{"compound": "ordered Bi2Te1.5S1.5 (10-17)", "space_group": "#160", "method": "r2SCAN+rVV10", "surface energy σ [J/m2]": 0.50}
{"compound": "Au2In3 (01-11)", "space_group": "#164", "method": "DFT (r2SCAN)", "surface energy σ [J/m2]": 0.53}
{"compound": "ZrNb6 (4-3-11)", "space_group": "#148", "method": "DFT (r2SCAN)", "surface energy σ [J/m2]": 2.17}
{"compound": "Ge3P4 (110)", "space_group": "#121", "method": "DFT (r2SCAN)", "surface energy σ [J/m2]": 0.69}
{"compound": "ErBO3", "space_group": "P-1", "system": "(111) surface", "method": "DFT (r2SCAN)", "surface energy σ [J/m2]": 1.07}
{"compound": "MgCd2ZnSb4", "space_group": "P21", "system": "(102) surface", "method": "DFT (r2SCAN)", "remark": "perhaps lowered by a distortion", "surface energy σ [J/m2]": 0.43}
{"compound": "Cd2TiSnO6 (010)", "space_group": "#14", "method": "DFT (r2SCAN)", "surface energy σ [J/m2]": 1.18}
{"compound": "NiPtS2 (211)", "space_group": "#53", "system": "without spin polarization", "method": "DFT (r2SCAN)", "surface energy σ [J/m2]": 1.00}
{"compound": "C15 Laves phase BaPd2", "space_group": "Fd-3m", "system": "(311) surface", "method": "DFT (r2SCAN)", "surface energy σ [J/m2]": 0.91}
{"compound": "GeNbSe (001)", "space_group": "#129", "method": "DFT (r2SCAN)", "surface energy σ [J/m2]": 0.06}
{"compound": "Rb2HgZn2GeTe6 (10-2)", "space_group": "#4", "method": "r2SCAN+rVV10", "surface energy σ [J/m2]": 0.21}
{"compound": "Hf4GeN3", "space_group": "P63/mmc", "system": "(10-11) surface", "method": "r2SCAN+rVV10", "surface energy σ [J/m2]": 2.25}